First-principles data

- KZn2Cd2As3 (R-3m): LAK (remark: doubtful: it includes the strain energy of another functional's geometry) energy of formation -0.32 eV/atom
- Ti3GaAl2 (Cmmm): HSE06 energy of formation -0.48 eV/atom
- Cs2MoOF5 (I4mm): BEEF-vdW energy of formation -2.81 eV/atom
- Ti2Pt2SnSi (P-4m2): PET-OMAD-S (machine-learned potential) energy of formation -0.90 eV/atom
- Y2PdTe (R3m): r²SCAN energy of formation -1.20 eV/atom
- In2AlBAs4 (Amm2): PBEsol energy of formation -0.02 eV/atom
- Li2ReCl6 (R-3): r2SCAN+rVV10 energy of formation -1.48 eV/atom
- LuGaSe2 (Pm): PBEsol energy of formation -1.20 eV/atom